When grain-boundary Cu in bcc W, S3 (112)[1-10] symmetric tilt boundary (W-site substitution at the site of greatest compression, GB area per solute 0.74 nm²) is calculated with r2SCAN meta-GGA (remark: this method missed its lab check), the energy change on moving the solute from a substitutional site in bulk W to the segregation site is 0.06 eV.